Calculated properties

Formula	Space group	Case	Theory	Calculated lowest direct bandgap [eV]	lab value
BiScN₂	C2/m	-	PBE	0.888	-
Tl₆SiGeF₁₄	Cmmm	pressure: 1.5 GPa	LAK	3.930	-
ZrTi₃O₈	Cmmm	-	PW91	1.992	-
YAl3N4	P3m1	-	LDA	2.517	-
ZrSi₅N₈	Pm	biaxially strained by -2.4% in the (100) plane, cell otherwise fixed	HSE06@PBE	4.099	-
ScGaSnO₅	P2/m	-	PBEsol	2.041	-
SrAl₂SnO₆	I4̄2m	-	PBE0@PBE	3.135	-
Zr₃Se₄S₂	-	two-dimensional (2D) nanosheet	PBE	1.254	-
Al₈P₇As	Pmm2	+2% [010] uniaxial strain, lateral dimensions fixed	PBE0@PBE	2.825	-
In₂SeS	R3m	under uniaxial strain of +1.5% in the [0001] direction	GW (G0W0@PBE)	1.282	-
In₆Se₅S	-	two-dimensional (2D) nanosheet	HSE06	2.416	-
trirutile lithium hexafluorotitanate	-	biaxially strained by -4.5% in the (001) plane, cell otherwise fixed	HSE06	6.705	-
PbSrZrSnO₆	P4/mmm	pressure: 5 GPa	PBEsol	2.583	-
bismuth scandium oxide (BiScO₃)	R3c	-	HSE06	4.362	-
RbK₅Br₆	C2/m	lattice fixed to that of RbK₅Cl₆	PBE0	6.851	-
zinc-blende GaAs	F-43m	-1% uniaxial strain along [001]	HSE06@PBE	0.755	unstrained GaAs (sphalerite, F-43m): band gap = 1.43 eV (at Γ)